Computed values

r2SCAN-D4//PBE0-D3(BJ) gives the gas-phase reaction P(NEtMe)3 → P(NEtMe)2 + NEtMe (remark: not checked against measurements) a bond dissociation enthalpy, ΔH_298 of 252.3 kJ/mol.

PBE0-D3(BJ) predicts that the gas-phase reaction GaCl2(OSiH3) → GaCl2 + OSiH3 (remark: not checked against measurements) has a bond dissociation enthalpy, ΔH_298 of 407.5 kJ/mol and a reaction entropy ΔSr (298 K, 1 bar) of 161 J/(mol K).